First-principles data

Task: estimate the LDA result for the point defect F(S) in a sheet of SnSSe (F doping level: 25%).
Answer: calculated widest band gap in the vicinity of the Fermi level 0.347 eV and calculated HOMO-LUMO gap 0.000 eV